Calculations on a Si substitutional on N (Si$_{N}$) in w-aluminium nitride (q = +1, spin state 2S = 2) with DFT (r2SCAN) yield a displacement of Si from the lattice site of 0.19 Å.